Simulation summary

Within PBEsol on r²SCAN+rVV10 geometries, perovskite LaGaO3 (stress-free, space group Pnma, pseudocubic axes a ≤ b ≤ c) (remark: not checked against measurements) is found to have a mean Born effective charge of O along a of -2.50 e, a mean Born effective charge of O along b of -2.58 e and a mean Born effective charge of O along c of -2.58 e.